DFT results

Compound  Case  Theory  Remark  Harmonic wave number of the lowest-energy mode in the band [cm⁻¹]  Harmonic wavenumber of the highest mode in the band [cm⁻¹]
bare Mo(110)  band of the umbrella of CH3 bonded to N (2 modes per cell) at the reacting site before the step NMe2* + H* → HNMe2 (earlier: HNMe2 dissociates at a bond to H), 1.1 nm² cell  r2SCAN+rVV10  such values missed their lab check in r2SCAN+rVV10  1417  1448